Simulation summary

SevenNet-0 (machine-learned potential) gives tetragonal NaRbTe (P4/nmm) (remark: doubtful: it relaxed to a cell whose proportions differ from the given one's by over 8%) a GH of 6.50 GPa, a Young's modulus (Voigt–Reuss–Hill average) of 16.86 GPa, an elastic modulus C11 of 20.22 GPa, an elastic modulus C12 of 11.58 GPa, an elastic modulus C13 of 9.94 GPa and an elastic modulus C33 of 21.43 GPa. DFT (PBEsol) predicts that monoclinic Cu2S3Si (Cc) (under uniaxial strain of +2.4% in the [001] direction) has an average volume per atom of 17.2 Å^3/atom. DFT (PBEsol) predicts that rhombohedral lithium aluminum disulfide (LiAlS2) (R-3m) has a lowest optical phonon frequency at Γ (imaginary shown as negative) of -155.2 cm^-1, a mean high-frequency relative permittivity of 5.123, a long-wavelength refractive index n∞ averaged over polarisation directions of 2.263 and a birefringence n∥ − n⊥ relative to the optic axis of -0.317. r2SCAN meta-GGA predicts that orthorhombic BaGa2S2Te2 (Cccm) has a density ρ of 4.460 g/cc, a mean nearest-neighbour (NN) spacing of 2.559 Å, a cell length a of 6.487 Å, a lattice constant b of 11.83 Å and a c-axis lattice parameter of 11.57 Å. HSE06 hybrid DFT predicts that rhombohedral AsClSr2 (R-3m) ((0001) in-plane biaxial strain of +3%) has a calculated band gap of 2.08 eV. r2SCAN+rVV10 gives hexagonal AgAl2CuO4 (P-6m2) ((0001) in-plane biaxial strain of -1.2%) an average volume per atom of 10.2 Å^3/atom. HSE06+BSE predicts that tetragonal AlBN2 (P-4m2) (+1.5% [100]/[001] shear strain) has an index of refraction n at a wavelength of 589 nm accounting for electron-hole attraction of 2.219. MS0 gives perovskite KZnF3 (Pm-3m) a calculated band gap of 4.34 eV.